## tetragonal MoCuBa<sub>2</sub>Se<sub>6</sub> (I4/m, tetragonal)
LDA results
spin polarization around the Fermi energy: 73.65 %
largest on-site spin moment: 0.941 μ_B